DFT results

We ran PET-OMat-S (machine-learned potential) on rhombohedral NiCo5Ru [R3m] and found that its second-order elastic constant C44 is 89.43 GPa, its Hill-averaged Poisson ratio is 0.265, its polycrystalline longitudinal elastic wave velocity vl is 5.853 km s⁻¹, its polycrystalline shear wave velocity is 3.308 km s⁻¹ and its ΘD (elastic) is 486.3 K. We ran PET-OMat-S (machine-learned potential) on rhombohedral Bi2CuK4Cs [R-3m] and found that its second-order elastic constant C44 is 2.09 GPa, its maximum zone-centre vibrational frequency of the computational cell is 194.3 cm^-1, its mixing enthalpy with respect to R-3m Cs5CuBi2 and R-3m K5CuBi2 is -1.247 meV/atom, its Hill-averaged Poisson ratio is 0.330, its polycrystalline longitudinal elastic wave velocity vl is 2.167 km s⁻¹ and its polycrystalline shear wave velocity is 1.092 km s⁻¹. We ran PET-OMAD-S (machine-learned potential) on rhombohedral Y5N [R-3m] and found that its second-order elastic constant C44 is 19.34 GPa, its Hill-averaged Poisson ratio is 0.254, its polycrystalline longitudinal elastic wave velocity vl is 4.199 km s⁻¹, its polycrystalline shear wave velocity is 2.411 km s⁻¹ and its ΘD (elastic) is 271.2 K. We ran SevenNet-0 (machine-learned potential) on hexagonal IrMgGe [P-62m] and found that its second-order elastic constant C44 is 17.63 GPa, its Hill-averaged Poisson ratio is 0.407, its polycrystalline longitudinal elastic wave velocity vl is 4.150 km s⁻¹, its polycrystalline shear wave velocity is 1.641 km s⁻¹ and its ΘD (elastic) is 218.6 K. When tetragonal GaZn2Ca3 [P4/mmm] is calculated with PET-OMat-S (machine-learned potential), the second-order elastic constant C44 is 30.86 GPa, the Hill-averaged Poisson ratio is 0.217, the polycrystalline longitudinal elastic wave velocity vl is 4.256 km s⁻¹, the polycrystalline shear wave velocity is 2.559 km s⁻¹ and the ΘD (elastic) is 288.2 K. When hexagonal lead sulphide (PbS) [P63/mmc] is calculated with r²SCAN, the second-order elastic constant C44 is 37.54 GPa, the Hill-averaged Poisson ratio is 0.291, the polycrystalline longitudinal elastic wave velocity vl is 3.554 km s⁻¹, the polycrystalline shear wave velocity is 1.931 km s⁻¹ and the ΘD (elastic) is 213.8 K. In experiments on PbS (Fm-3m), the Poisson's ratio is 0.267 (treated as isotropic solid) and the Debye temperature is 227 K (200 K, calorimetric). In experiments on PbS (NaCl type, Fm-3m), the transverse speed of sound is 1910 m/s. In experiments on PbS (galena, Fm-3m), the longitudinal speed of sound is 3.77 km/s. We ran r²SCAN on rhombohedral LuLiSe2 [R-3m] and found that its second-order elastic constant C44 is 20.98 GPa, its Hill-averaged Poisson ratio is 0.234, its polycrystalline longitudinal elastic wave velocity vl is 3.682 km s⁻¹, its polycrystalline shear wave velocity is 2.169 km s⁻¹ and its ΘD (elastic) is 254.8 K. When Ta7NbC4 [P3m1] is calculated with PET-OMat-S (machine-learned potential), the second-order elastic constant C44 is 87.93 GPa and the Hill-averaged Poisson ratio is 0.292. When rhombohedral InYSe3 [R3m] is calculated with PET-MAD-S 1.6+D3(BJ) (machine-learned potential), the second-order elastic constant C44 is 12.45 GPa and the Hill-averaged Poisson ratio is 0.272. When tetragonal Zn2Rh2Sr [I4/mmm] is calculated with MACE-MPA-0 (machine-learned potential), the second-order elastic constant C44 is 36.54 GPa, the Hill-averaged Poisson ratio is 0.337, the polycrystalline longitudinal elastic wave velocity vl is 3.894 km s⁻¹, the polycrystalline shear wave velocity is 1.929 km s⁻¹ and the ΘD (elastic) is 238.1 K. When tetragonal Pt5Co3Fe2 [P4/mmm] is calculated with PET-OMat-S (machine-learned potential), the second-order elastic constant C44 is 110.5 GPa, the Hill-averaged Poisson ratio is 0.268, the polycrystalline longitudinal elastic wave velocity vl is 4.349 km s⁻¹, the polycrystalline shear wave velocity is 2.450 km s⁻¹ and the ΘD (elastic) is 339.3 K. We ran SevenNet-0+D3(BJ) (machine-learned potential) on tetragonal ordered CdS0.8Se0.2 [I-4] and found that its second-order elastic constant C44 is 16.30 GPa, its Hill-averaged Poisson ratio is 0.418, its polycrystalline longitudinal elastic wave velocity vl is 3.726 km s⁻¹, its polycrystalline shear wave velocity is 1.398 km s⁻¹ and its ΘD (elastic) is 159.6 K. When tetragonal Zn3Ca2Sr [P4/mmm] is calculated with MACE-MPA-0 (machine-learned potential), the second-order elastic constant C44 is 20.94 GPa, the Hill-averaged Poisson ratio is 0.216, the polycrystalline longitudinal elastic wave velocity vl is 3.724 km s⁻¹, the polycrystalline shear wave velocity is 2.242 km s⁻¹ and the ΘD (elastic) is 246.8 K. We ran PET-OMAD-S (machine-learned potential) on tetragonal Ru4WTi5 [P4/mmm] and found that its second-order elastic constant C44 is 71.79 GPa, its Hill-averaged Poisson ratio is 0.311, its polycrystalline longitudinal elastic wave velocity vl is 5.766 km s⁻¹, its polycrystalline shear wave velocity is 3.020 km s⁻¹ and its ΘD (elastic) is 413.6 K. When hexagonal Al3Ga2RuSc3 [P-62m] is calculated with PET-MAD-S 1.6 (machine-learned potential), the second-order elastic constant C44 is 77.12 GPa, the Hill-averaged Poisson ratio is 0.219, the polycrystalline longitudinal elastic wave velocity vl is 6.065 km s⁻¹, the polycrystalline shear wave velocity is 3.638 km s⁻¹ and the ΘD (elastic) is 461.9 K. We ran PET-OMat-S (machine-learned potential) on tetragonal MoZr2Ge2 [P4/mbm] and found that its second-order elastic constant C44 is 109.4 GPa and its Hill-averaged Poisson ratio is 0.239.